Computed values

When defective SrTiO3 in the perovskite structure with 1 O vacancy and 2 Ti-site Er per 8 f.u. (0 K clamped monodomain response, lowest-energy atomic arrangement found, zero-stress geometry in P1, axes a_pc ≤ b_pc ≤ c_pc) is calculated with r2SCAN+rVV10 with PBEsol's Born charges and ε∞ (remark: this method missed its lab check; the cell is polar, so this may be a frozen ferroelectric's response; omits the quantum motion that keeps real SrTiO3 non-polar), the effective k value along b over ±1 MV/cm is 40.3, the field-induced polarization at 1 MV/cm along the b axis, for the stiffer field polarity is 3.03 μC cm⁻², the energy storage density at 1 MV/cm along b, in the stiffer direction is 1.48 J/cm³, the field-induced polarization at 1 MV/cm along b in the softer sense is 3.92 μC cm⁻² and the energy storage density at 1 MV/cm along b, in the softer direction is 2.11 J/cm³.
We ran r2SCAN+rVV10 with PBEsol's Born charges and ε∞ on TiO2 in the rutile structure with Ti partially replaced by V and Li (3 and 1, respectively, in 16 formula units) (lowest-energy arrangement identified, unstressed, P1, a ≤ b in the ideal rutile setting, single-domain constant-strain response at 0 K) (remark: this method missed its lab check; functionals disagree on whether it's polar; the cell is polar, so this may be a frozen ferroelectric's response; undoped rutile TiO2 comes out much too soft) and found that its secant permittivity along c between ±1 MV/cm is 182, its field-induced polarization at 1 MV/cm along c (stiffer field polarity) is 12.19 μC cm⁻², its energy-storage density W at E = 1 MV/cm (E ∥ c, stiffer polarity) is 5.60 J/cm³, its polarization change ΔP from 0 to 1 MV/cm along the softer of the ±c directions is 19.81 μC cm⁻² and its c-axis energy storage density (ESD) at 1 MV/cm for the softer polarity is 10.19 J/cm³.
We ran PBEsol on a (111) MgO/ZnO superlattice in the rock-salt structure (alternating slabs of 1 and 1 cation planes, no applied stress, R-3m, pseudocubic basis (a ≤ b ≤ c), constant-strain value for one domain at 0 K) (remark: not checked against measurements; r2SCAN+rVV10 misses the rise in permittivity seen in real (Be,Mg)O films) and found that its dielectric constant κ normal to the layers, averaged over the field range ±1 MV/cm is 14.6, its ΔP_⊥ at an out-of-plane field of 1 MV/cm is 1.21 μC cm⁻² and its energy storage density at 1 MV/cm perpendicular to the layers is 0.60 J/cm³.
When the 16-formula-unit anatase TiO2 cell containing 1 P_Ti and 1 N_O (most stable of the configurations tested, unstressed P1 structure, axes as in ideal anatase with a ≤ b, single-domain constant-strain values at 0 K) is calculated with r2SCAN+rVV10 with PBEsol's Born charges and ε∞ (remark: this method missed its lab check; the cell is polar, so this may be a frozen ferroelectric's response), the effective k value along b over ±1 MV/cm is 51.0, the field-induced polarization at 1 MV/cm along the b axis, for the stiffer field polarity is 4.37 μC cm⁻², the energy storage density at 1 MV/cm along b, in the stiffer direction is 2.17 J/cm³, the field-induced polarization at 1 MV/cm along b in the softer sense is 4.49 μC cm⁻² and the energy storage density at 1 MV/cm along b, in the softer direction is 2.24 J/cm³.
We ran PBEsol on defective BaZrO3 in the perovskite structure with 1 O vacancy and 1 Zr-site Ca per 8 f.u. (lowest-energy configuration found, zero stress, space group Pm, pseudocubic axes a ≤ b ≤ c, single-domain response at 0 K and constant strain) (remark: not checked against measurements; the cell is polar, so this may be a frozen ferroelectric's response) and found that its dielectric constant along a between fields of ±1 MV/cm is 50.0, its P(1 MV/cm) − P(0) along a in the stiffer sense is 4.27 μC cm⁻², its energy-storage density W at E = 1 MV/cm (E ∥ a, stiffer sense) is 2.13 J/cm³, its electric-field-induced polarisation at 1 MV/cm along the softer of the ±a directions is 4.40 μC cm⁻² and its dielectric energy density under 1 MV/cm applied in the more polarizable sense along a is 2.21 J/cm³.
We ran r2SCAN+rVV10 with PBEsol's Born charges and ε∞ on perovskite-type BaZrO3 co-doped on the Zr sublattice with 1 In and 1 Nb per 8 formula units (lowest-energy configuration located, stress-free, space-group symmetry P-1, a_pc ≤ b_pc ≤ c_pc, clamped single domain at 0 K) (remark: not checked against measurements; its symmetry isn't settled) and found that its dielectric constant along a between fields of ±1 MV/cm is 64.2, its electric-field-induced polarisation in the a direction at 1 MV/cm is 5.60 μC cm⁻² and its volumetric energy density on charging to 1 MV cm⁻¹ along a is 2.66 J/cm³.
When anatase TiO2 with 1 Lu for Ti and 1 interstitial H in 16 formula units (lowest arrangement found, stress-free, space group Pm, the ideal anatase cell's axes a ≤ b, single domain at 0 K and fixed strain) is calculated with LDA (remark: the same calculation in r2SCAN+rVV10 missed its lab check), the dielectric constant along a between fields of ±1 MV/cm is 64.9, the P(1 MV/cm) − P(0) along a in the stiffer sense is 5.03 μC cm⁻², the energy-storage density W at E = 1 MV/cm (E ∥ a, stiffer sense) is 2.40 J/cm³, the electric-field-induced polarisation at 1 MV/cm along the softer of the ±a directions is 6.30 μC cm⁻² and the dielectric energy density under 1 MV/cm applied in the more polarizable sense along a is 2.95 J/cm³.
We ran PBEsol on SrZrO3 perovskite with 2 Nd on Sr sites and 1 strontium vacancy per 8 f.u. (lowest-energy configuration found, zero stress, space group Pm, pseudocubic axes a ≤ b ≤ c, single-domain response at 0 K and constant strain) (remark: not checked against measurements; the cell is polar, so this may be a frozen ferroelectric's response) and found that its dielectric constant along a between fields of ±1 MV/cm is 33.6, its P(1 MV/cm) − P(0) along a in the stiffer sense is 2.86 μC cm⁻², its energy-storage density W at E = 1 MV/cm (E ∥ a, stiffer sense) is 1.43 J/cm³, its electric-field-induced polarisation at 1 MV/cm along the softer of the ±a directions is 2.91 μC cm⁻² and its dielectric energy density under 1 MV/cm applied in the more polarizable sense along a is 1.46 J/cm³.
When a perovskite-type SrTiO3/SrZrO3 superlattice with (001) interfaces (3/1 superlattice, fully relaxed, space group Pc, pseudocubic axes with a ≤ b, single domain, 0 K, clamped strain) is calculated with PBEsol (remark: the same calculation in r2SCAN+rVV10 missed its lab check; the cell is polar, so this may be a frozen ferroelectric's response; omits the quantum motion that keeps real SrTiO3 non-polar), the dielectric constant κ normal to the layers, averaged over the field range ±1 MV/cm is 96.9, the induced polarization at 1 MV/cm perpendicular to the layers, stiffer sense is 8.19 μC cm⁻², the U_e at 1 MV/cm, field normal to the layers in the stiffer sense is 3.98 J/cm³, the induced polarisation at 1 MV/cm normal to the layers, in the softer sense is 8.80 μC cm⁻² and the U at 1 MV/cm along the stacking direction, softer polarity is 4.36 J/cm³.
When perovskite SrZrO3 with 1 Ta for Zr and 1 N for O in 8 formula units (lowest arrangement found, stress-free, space group P1, pseudocubic axes a ≤ b ≤ c, single domain at 0 K and fixed strain) is calculated with LDA (remark: not checked against measurements; the cell is polar, so this may be a frozen ferroelectric's response), the dielectric constant along a between fields of ±1 MV/cm is 38.1, the P(1 MV/cm) − P(0) along a in the stiffer sense is 3.27 μC cm⁻², the energy-storage density W at E = 1 MV/cm (E ∥ a, stiffer sense) is 1.64 J/cm³, the electric-field-induced polarisation at 1 MV/cm along the softer of the ±a directions is 3.29 μC cm⁻² and the dielectric energy density under 1 MV/cm applied in the more polarizable sense along a is 1.64 J/cm³.
We ran r2SCAN+rVV10 with PBEsol's Born charges and ε∞ on (Bi, Sc) co-substituted perovskite SrTiO3 (4 Bi on Sr sites and 4 Sc on Ti sites per 8 formula units) (single special quasirandom structure, zero stress, SG Cc, pseudocubic a ≤ b ≤ c, monodomain, 0 K, clamped) (remark: this method missed its lab check; the cell is polar, so this may be a frozen ferroelectric's response; omits the quantum motion that keeps real SrTiO3 non-polar) and found that its dielectric constant along a between fields of ±1 MV/cm is 60.4, its P(1 MV/cm) − P(0) along a in the stiffer sense is 4.90 μC cm⁻², its energy-storage density W at E = 1 MV/cm (E ∥ a, stiffer sense) is 2.41 J/cm³, its electric-field-induced polarisation at 1 MV/cm along the softer of the ±a directions is 5.62 μC cm⁻² and its dielectric energy density under 1 MV/cm applied in the more polarizable sense along a is 2.87 J/cm³.
We ran r2SCAN+rVV10 with PBEsol's Born charges and ε∞ on (Na, F) co-substituted perovskite SrZrO3 (1 Na on Sr sites and 1 F on O sites per 8 formula units) (lowest-energy configuration found, zero stress, space group Pm, pseudocubic axes a ≤ b ≤ c, single-domain response at 0 K and constant strain) (remark: not checked against measurements; the cell is polar, so this may be a frozen ferroelectric's response) and found that its dielectric constant along a between fields of ±1 MV/cm is 35.1, its P(1 MV/cm) − P(0) along a in the stiffer sense is 3.00 μC cm⁻² and its energy-storage density W at E = 1 MV/cm (E ∥ a, stiffer sense) is 1.58 J/cm³.
When (Ba, Zr) co-substituted perovskite SrTiO3 (2 Ba on Sr sites and 2 Zr on Ti sites per 8 formula units) (single special quasirandom structure, zero stress, SG Cc, pseudocubic a ≤ b ≤ c, monodomain, 0 K, clamped) is calculated with r2SCAN+rVV10 with PBEsol's Born charges and ε∞ (remark: this method missed its lab check; seems to include a switch that may be irreversible; the cell is polar, so this may be a frozen ferroelectric's response; omits the quantum motion that keeps real SrTiO3 non-polar), the effective k value along b over ±1 MV/cm is 163, the field-induced polarization at 1 MV/cm along the b axis, for the stiffer field polarity is 5.51 μC cm⁻², the energy storage density at 1 MV/cm along b, in the stiffer direction is 2.57 J/cm³, the field-induced polarization at 1 MV/cm along b in the softer sense is 23.26 μC cm⁻² and the energy storage density at 1 MV/cm along b, in the softer direction is 6.42 J/cm³.
We ran LDA on rutile TiO2 with 1 C for Ti in 16 formula units (stress-free, space group Cm, the ideal rutile cell's axes a ≤ b, single domain at 0 K and fixed strain) (remark: the same calculation in r2SCAN+rVV10 missed its lab check; the cell is polar, so this may be a frozen ferroelectric's response; undoped rutile TiO2 comes out much too soft) and found that its secant permittivity along c between ±1 MV/cm is 138, its induced dipole moment per unit volume along c in a 1 MV/cm field is 12.16 μC cm⁻² and its energy-storage density W at E = 1 MV/cm (E ∥ c) is 5.69 J/cm³.
When (Mg, La) co-substituted perovskite BaTiO3 (1 Mg on Ti sites and 2 La on Ba sites per 8 formula units) (lowest-energy configuration found, zero stress, Amm2, pseudocubic axes a ≤ b ≤ c, single domain at 0 K, clamped strain) is calculated with LDA (remark: the same calculation in r2SCAN+rVV10 missed its lab check; functionals disagree on whether it's polar; the cell is polar, so this may be a frozen ferroelectric's response), the dielectric constant along a between fields of ±1 MV/cm is 168, the electric-field-induced polarisation in the a direction at 1 MV/cm is 14.75 μC cm⁻² and the volumetric energy density on charging to 1 MV cm⁻¹ along a is 5.01 J/cm³.
When (Na, Nb) co-substituted perovskite CaTiO3 (2 Na on Ca sites and 2 Nb on Ti sites per 8 formula units) (single quasirandom supercell, lattice fixed at its zero-stress parameters, P1 symmetry, a ≤ b ≤ c in pseudocubic notation, single-domain state at 0 K) is calculated with PBEsol (remark: the same calculation in r2SCAN+rVV10 missed its lab check; the perovskite cell's tilts and polarity may come from its cation order; the cell is polar, so this may be a frozen ferroelectric's response; r2SCAN+rVV10 overestimates undoped CaTiO3's permittivity), the dielectric constant along a between fields of ±1 MV/cm is 135, the P(1 MV/cm) − P(0) along a in the stiffer sense is 10.09 μC cm⁻², the energy-storage density W at E = 1 MV/cm (E ∥ a, stiffer sense) is 4.46 J/cm³, the electric-field-induced polarisation at 1 MV/cm along the softer of the ±a directions is 13.63 μC cm⁻² and the dielectric energy density under 1 MV/cm applied in the more polarizable sense along a is 5.72 J/cm³.
When rutile TiO2 with 2 Zn for Ti and 4 Sb for Ti in 12 formula units (lowest arrangement found, stress-free, space group Cmmm, the ideal rutile cell's axes a ≤ b, single domain at 0 K and fixed strain) is calculated with PBEsol (remark: the same calculation in r2SCAN+rVV10 missed its lab check; undoped rutile TiO2 comes out much too soft), the secant permittivity along c between ±1 MV/cm is 43.9, the induced dipole moment per unit volume along c in a 1 MV/cm field is 3.80 μC cm⁻² and the energy-storage density W at E = 1 MV/cm (E ∥ c) is 1.89 J/cm³.
We ran r2SCAN+rVV10 with PBEsol's Born charges and ε∞ on Zr-site-substituted SrZrO3 in the perovskite structure (2 Hf per 8 f.u.) (single SQS realization, relaxed to zero stress then held at constant strain, P21/m symmetry, a ≤ b ≤ c in the pseudocubic frame, monodomain state at 0 K) (remark: not checked against measurements) and found that its dielectric constant along a between fields of ±1 MV/cm is 33.7, its electric-field-induced polarisation in the a direction at 1 MV/cm is 2.90 μC cm⁻² and its volumetric energy density on charging to 1 MV cm⁻¹ along a is 1.44 J/cm³.
We ran PBEsol on (In, F) co-substituted perovskite SrHfO3 (1 In on Hf sites and 1 F on O sites per 8 formula units) (0 K clamped monodomain response, lowest-energy atomic arrangement found, zero-stress geometry in P1, axes a_pc ≤ b_pc ≤ c_pc) (remark: not checked against measurements) and found that its secant permittivity along c between ±1 MV/cm is 29.3, its induced dipole moment per unit volume along c in a 1 MV/cm field is 2.51 μC cm⁻² and its energy-storage density W at E = 1 MV/cm (E ∥ c) is 1.25 J/cm³.
When a (001) superlattice of perovskite BaTiO3 and BaSnO3 (1 and 1 cation planes in turn, stress-free, space group Amm2, pseudocubic axes a ≤ b, single domain at 0 K and fixed strain) is calculated with r2SCAN+rVV10 with PBEsol's Born charges and ε∞ (remark: this method missed its lab check), the dielectric constant κ normal to the layers, averaged over the field range ±1 MV/cm is 25.9, the ΔP_⊥ at an out-of-plane field of 1 MV/cm is 2.20 μC cm⁻² and the energy storage density at 1 MV/cm perpendicular to the layers is 1.10 J/cm³.
When perovskite-type SrZrO3 co-doped on the Sr sublattice with 1 Bi and 1 Na per 8 formula units (0 K clamped monodomain response, lowest-energy atomic arrangement found, zero-stress geometry in P1, axes a_pc ≤ b_pc ≤ c_pc) is calculated with r2SCAN+rVV10 with PBEsol's Born charges and ε∞ (remark: not checked against measurements; functionals give different space groups; the cell is polar, so this may be a frozen ferroelectric's response), the secant permittivity along c between ±1 MV/cm is 41.5, the field-induced polarization at 1 MV/cm along c (stiffer field polarity) is 3.51 μC cm⁻² and the energy-storage density W at E = 1 MV/cm (E ∥ c, stiffer polarity) is 1.74 J/cm³.
We ran PBEsol on anatase TiO2 with 4 V for Ti and 1 Ti vacancy in 12 formula units (lowest arrangement found, stress-free, space group P1, the ideal anatase cell's axes a ≤ b, single domain at 0 K and fixed strain) (remark: the same calculation in r2SCAN+rVV10 missed its lab check; the cell is polar, so this may be a frozen ferroelectric's response) and found that its dielectric constant along a between fields of ±1 MV/cm is 69.1, its P(1 MV/cm) − P(0) along a in the stiffer sense is 5.51 μC cm⁻², its energy-storage density W at E = 1 MV/cm (E ∥ a, stiffer sense) is 2.56 J/cm³, its electric-field-induced polarisation at 1 MV/cm along the softer of the ±a directions is 6.54 μC cm⁻² and its dielectric energy density under 1 MV/cm applied in the more polarizable sense along a is 3.07 J/cm³.
We ran PBEsol on defective BaTiO3 in the perovskite structure with 1 O vacancy and 1 Ti-site Mg per 8 f.u. (most stable configuration found, fully relaxed cell, monoclinic Cm, pseudocubic a ≤ b ≤ c, monodomain, constant strain, T = 0 K) (remark: the same calculation in r2SCAN+rVV10 missed its lab check; seems to include a switch that may be irreversible; the cell is polar, so this may be a frozen ferroelectric's response) and found that its effective k value along b over ±1 MV/cm is 182, its field-induced polarization at 1 MV/cm along the b axis, for the stiffer field polarity is 5.52 μC cm⁻², its energy storage density at 1 MV/cm along b, in the stiffer direction is 2.43 J/cm³, its field-induced polarization at 1 MV/cm along b in the softer sense is 26.60 μC cm⁻² and its energy storage density at 1 MV/cm along b, in the softer direction is 2.47 J/cm³.
When (Y, Al) co-substituted perovskite BaTiO3 (1 Y on Ba sites and 1 Al on Ti sites per 8 formula units) (1 SQS, σ = 0, Cm, a_pc ≤ b_pc ≤ c_pc, monodomain, 0 K, clamped lattice) is calculated with LDA (remark: the same calculation in r2SCAN+rVV10 missed its lab check; the cell is polar, so this may be a frozen ferroelectric's response), the effective k value along b over ±1 MV/cm is 158, the field-induced polarization at 1 MV/cm along the b axis, for the stiffer field polarity is 10.03 μC cm⁻², the energy storage density at 1 MV/cm along b, in the stiffer direction is 4.39 J/cm³, the field-induced polarization at 1 MV/cm along b in the softer sense is 17.81 μC cm⁻² and the energy storage density at 1 MV/cm along b, in the softer direction is 6.26 J/cm³.